- Sr$_5$Si$_2$P$_6$ (Pbam): r2SCAN+rVV10 m$_e$* 0.31 m0
- YSrNaH$_6$ (P3): r2SCAN+SOC valence-band spin splitting Δ$_v$ 0.00 meV, valence-band spin-splitting constant 0.05 eV Å, spin splitting of the conduction band 7 meV